First-principles data

When arsenic substituting for nitrogen in β-Si3N4 [#176] (N site, CN = 3 (Si), d_avg = 1.74 Å, M = 1 μB (q = -1), 0 μB (q = -2), metastable at q = -1) is calculated with r2SCAN (remark: one charge is never the lowest (negative U)), the mass-weighted atomic displacement between the relaxed -1 and -2 charge states is 2.00 amu^½ Å and the peak atomic displacement for the -1/-2 charge-state pair is 0.29 Å. When a Zn atom (bonded to 4 O; 3.36 Å from the defect) at an O vacancy holding one H (charge -1; as H on metal; the missing O was bonded to 1 In and 2 Ga; nearest metals Ga at 1.5 Å, Ga at 1.7 Å, In at 2.7 Å, Zn at 3.1 Å and In at 3.5 Å) in amorphous multicomponent oxide with In, Ga and Zn cations in a mole ratio of 1:3:2 is calculated with LAK on r2SCAN geometries (remark: such values missed their lab check; a learned potential made the glass; metals trap two of the electrons, and in HSE06 such forms are almost never as stable as charge +1), the nuclear quadrupole coupling constant C_Q of ⁶⁷Zn is 52.5 MHz.